Calculated properties

| Formula | System | Theory | Remark | Hf 4f7/2 binding energy shift relative to the substrate peak [eV] |
|---|---|---|---|---|
| amorphous HfO2 with 6.7 F per nm² | surface Hf atom (bonded to 6 O and F; 3.5 Å below the surface's top heavy atom; one of 2 alike) | PBEsol ΔSCF on r2SCAN+rVV10 geometries | its lab check passed, but had no case like this; one small patch, and a learned potential made the glass; the surface is metastable, as it has a lower form; less sure for a transition metal in a compound | 0.43 |